Simulation summary

compound; space group; theory; result
intermetallic Y3ZrIr4; P4/mmm, No. 123; r²SCAN; product of resistivity and electron mean free path along the least favourable axis 27.0 ×10⁻¹⁶ Ω m²
Zn2TeO3F2; Pnma, No. 62; r²SCAN + SOC; "valence-band spin splitting Δv 0.00 meV; coefficient α of the SOC-induced valence-band spin splitting 0.00 eV Å; spin-orbit-induced spin splitting in the conduction band 0.00 meV; linear spin-splitting coefficient of the conduction band 0.00 eV Å"
Y3ScO6; R-3; r²SCAN; "yttrium 4d occupation number per atom 1.2; occupied Y 4d band center relative to the valence band maximum -1.92 eV; scandium 3d occupation number per atom 1.2; occupied Sc 3d band center relative to the valence band maximum -1.95 eV; oxygen 2p occupation number per atom 5.0; occupied O 2p band center relative to the valence band maximum -1.38 eV"
Sc5In3; P63/mcm; r²SCAN; mass per unit volume 4.95 g/cc
Y2ZrN3; I4/mmm; r²SCAN; "CIE L* 34; a* value 9; CIE b* -27; C* value in CIELAB color space 28"
lithium barium tin telluride Li2BaSnTe4; I-42m, No. 121; r²SCAN+rVV10; "me* in the ab plane 0.36 m₀; electron effective mass along the c axis 0.29 m₀"
Ti2Sr2As2OF2; I4/mmm, No. 139; r²SCAN; "titanium 3d occupation number per atom 2.6; occupied Ti 3d band center relative to the valence band maximum -2.49 eV; arsenic 4s occupation number per atom 1.7; occupied As 4s band center relative to the valence band maximum -10.59 eV; arsenic 4p occupation number per atom 4.3; occupied As 4p band center relative to the valence band maximum -2.40 eV"
β-ThAs2; -; r²SCAN; product of resistivity and electron mean free path along the least favourable axis 34.0 ×10⁻¹⁶ Ω m²